* NiAl (P3m1), (11-20) surface plane, 8.2 Å film: EAM (force field) surface energy γ 1.59 J/m²
* tetragonal CaWO4, (101) surface plane, 4.7 Å film: DFT-PBEsol surface energy γ 0.50 J/m²
* ordered Sc0.25In0.5Al0.25N (I-4), (100) surface plane, 9.6 Å film: PET-OMat-S (machine-learned potential) surface energy γ 2.57 J/m²
* Ca2NbN3 (C2/c), (001) surface plane, 5.3 Å film: DFT-HSE06 surface energy γ 1.23 J/m²
* Fe2Pt3Al (Cmmm), (010) surface plane, 11.7 Å film: DFT-PBEsol surface energy γ 2.14 J/m²
* TiNb2Ge6 (C222), (001) surface plane, 20.3 Å film: HISS (remark: doubtful: it includes the strain energy of another functional's geometry) surface energy γ 2.26 J/m²
* Fe4Ni (R-3m), (10-11) surface, 8.4 Å film: EAM (force field) surface energy γ 1.65 J/m²
* NbRuAu (Cmcm), (100) surface plane, 9.2 Å film: DFT-PBEsol surface energy γ 2.32 J/m²
* LaCrS3 (Pnma), (010) surface plane, 7.5 Å film: PET-OMat-S (machine-learned potential) surface energy γ 0.72 J/m²
* FeAs4 (C2/m), (001) surface, 18.6 Å film: rev-vdW-DF2 (remark: doubtful: it includes the strain energy of another functional's geometry) surface energy γ 1.31 J/m²
* TaTcIrAl (F-43m), (110) surface plane, 6.5 Å film: HSE12s (remark: doubtful: it includes the strain energy of another functional's geometry) surface energy γ 3.22 J/m²
* Rh3Ga2Al2 (R-3m), (0001) surface plane, 6.7 Å film: PET-OMat-S (machine-learned potential) surface energy γ 1.02 J/m²